First-principles data

| Formula | Space group | Case | Method | Remark | Result |
|---|---|---|---|---|---|
| 4H-SiC | - | substitutional Al on the Si site, 4H polytype, charge 0, spin 1/2, on the hexagonal site of Si, about C1 symmetry, nucleus: Si with 4 C at 1.86 to 1.90 Å, 1.86 Å from the atom with the most spin | DD-PBE0 on HSE06 geometries | the cell is far too small for this state; sensitive to the k-mesh | net spin within the atom's Voronoi cell 0.004 electrons |
| zircon-type HfSiO4 | - | O vacancy, charge -3, spin 1/2, about Cs symmetry, nucleus: Hf with 8 O at 2.09 to 2.38 Å, 5.79 Å from the atom with the most spin | DFT-HSE06 | the state is in doubt | net spin within the atom's Voronoi cell 0.011 electrons; d-orbital spin population in the atom's PAW sphere 0.011 electrons |
| zinc-blende GaAs | F-43m | vacancy of Ga, charge -1, spin 1, about C3v symmetry, nucleus: As with 3 Ga at 2.44 to 2.46 Å, with the most spin, mean of 3 alike | r2SCAN on HSE06 geometries | probably depends on the cell's size | net spin within the atom's Voronoi cell 0.325 electrons |
| β-Si3N4 | P63/m | interstitial C, charge -1, spin 1/2, about Cs symmetry, nucleus: Si with 3 N at 1.72 to 1.74 Å and 1 C at 1.85 Å, 2.52 Å from the atom with the most spin, mean of 2 alike | DFT-HSE06 | - | net spin within the atom's Voronoi cell 0.030 electrons; atomic s spin population ρ_s (PAW sphere) 0.011 electrons; site-projected net spin of p character (PAW sphere) 0.012 electrons; d-orbital spin population in the atom's PAW sphere 0.002 electrons |
| diamond cubic Si | Fd-3m | substitutional Sn neighboring a Si interstitial, charge +1, spin 1/2, about Cs symmetry, nucleus: Sn with 5 Si at 2.52 to 2.68 Å, part of the defect, 2.68 Å from the atom with the most spin | DFT-HSE06 | this charge is never the stable one | net spin within the atom's Voronoi cell 0.015 electrons; site-projected net spin of p character (PAW sphere) -0.005 electrons; d-orbital spin population in the atom's PAW sphere 0.008 electrons; f-projected spin magnetization within the atom's PAW sphere 0.001 electrons |
| zinc-blende Si0.5Ge0.5 | F-43m | Ge vacancy neighboring a Si vacancy, an ordered alloy, charge -3, spin 1/2, about C1 symmetry, nucleus: Si with 4 Ge at 2.41 to 2.45 Å, 5.69 Å from the atom with the most spin | DD-PBE0 on HSE06 geometries | sensitive to the k-mesh | net spin within the atom's Voronoi cell 0.044 electrons |
| ZnGaInO4 | P2/m | substitutional N on the O site neighboring substitutional Si on the Ga site, Ga and Zn ordered in rows, charge +1, spin 1/2, on the O site with 2 Ga and 2 Zn at a mean 2.03 Å, about C1 symmetry, nucleus: In with 6 O at 2.13 to 2.28 Å, 3.26 Å from the atom with the most spin | DFT-HSE06 | - | net spin within the atom's Voronoi cell -0.002 electrons; atomic s spin population ρ_s (PAW sphere) -0.001 electrons; site-projected net spin of p character (PAW sphere) -0.001 electrons |
| monoclinic HfO2 | P21/c | Cu on Hf's site, charge -2, spin 1/2, about C1 symmetry, nucleus: Cu with 4 O at 1.91 to 2.11 Å, part of the defect and with the most spin | DFT-HSE06 | - | net spin within the atom's Voronoi cell 0.750 electrons; atomic s spin population ρ_s (PAW sphere) 0.005 electrons; site-projected net spin of p character (PAW sphere) -0.001 electrons; d-orbital spin population in the atom's PAW sphere 0.756 electrons |
| α-quartz SiO2 | P3221 | Fe in an interstitial position, charge +1, spin 3/2, about C2 symmetry, nucleus: Si with 4 O at 1.60 to 1.65 Å, 2.94 Å from the atom with the most spin, mean of 2 alike | r2SCAN on HSE06 geometries | - | net spin within the atom's Voronoi cell -0.003 electrons |
| monoclinic ZrO2 | P21/c | O vacancy neighboring an O vacancy, charge -1, spin 1/2, on the O site with 4 Zr at a mean 2.21 Å and the O site with 4 Zr at a mean 2.21 Å, about Ci symmetry, nucleus: Zr with 6 O at 2.05 to 2.29 Å, 3.36 Å from the atom with the most spin, mean of 2 alike | DD-PBE0 on HSE06 geometries | - | net spin within the atom's Voronoi cell 0.058 electrons |
| bixbyite In2O3 | Ia-3 | Cu on In's site, charge 0, spin 1, on the In site with 6 O at a mean 2.18 Å, about S6 symmetry, nucleus: In with 6 O at 2.13 to 2.24 Å, 3.81 Å from the atom with the most spin, mean of 6 alike | DD-PBE0 on HSE06 geometries | - | net spin within the atom's Voronoi cell 0.001 electrons |
| ordered Hf0.5Zr0.5O2 | Pc | substitutional Ti on the Hf site, polar orthorhombic phase, Hf and Zr in alternate (001) planes, charge -1, spin 1/2, about C1 symmetry, nucleus: Ti with 7 O at 2.03 to 2.42 Å, part of the defect and with the most spin | PBEsol on HSE06 geometries | - | net spin within the atom's Voronoi cell 0.824 electrons |